DFT results

Formula & Symmetry & Theory & Remark & Magnon bandwidth by linear response [meV] \\
\hline
Ti$_{2}$TaO$_{6}$ (titanium tantalum oxide) & No. 12 & r2SCAN linear response & above the gap, and may be far too high & 807 \\